Simulation summary

r²SCAN+U predicts that Zn3Ni2Mn4O12 (C2/c) has a distance to the convex hull of 12 meV atom⁻¹ and a density of 5.54 g cm⁻³.